1. WC (tungsten carbide) in P$\bar{6}$m2, Ru dissolved, chemical potentials bounded by the elemental phases or spontaneous vacancy formation, competing compounds not considered: RPBE on r2SCAN geometries (remark: the same calculation in r2SCAN missed its lab check) equilibrium activation energy of diffusion by W vacancies, from its most stable site (W-rich) 9.71 eV, equilibrium activation energy of diffusion by W vacancies, from its most stable site (C-rich) 9.30 eV
2. WSi2 in I4/mmm, dissolved Mo, rich limits set by the pure elements or spontaneous vacancies, ignoring other compounds: optB86b-vdW on r2SCAN geometries (remark: the same calculation in r2SCAN missed its lab check; may not be converged with the cell's size; this route is in doubt) equilibrium activation energy of diffusion by W vacancies, from its most stable site (W-rich) 9.57 eV, equilibrium activation energy of diffusion by W vacancies, from its most stable site (Si-rich) 8.65 eV
3. W$_2$C (ditungsten carbide) in P$\bar{3}$1m, Ti dissolved, chemical potentials bounded by the elemental phases or spontaneous vacancy formation, competing compounds not considered: optB86b-vdW on r2SCAN geometries (remark: the same calculation in r2SCAN missed its lab check) equilibrium activation energy of diffusion by W vacancies, from its most stable site (W-rich) 4.64 eV, equilibrium activation energy of diffusion by W vacancies, from its most stable site (C-rich) 4.57 eV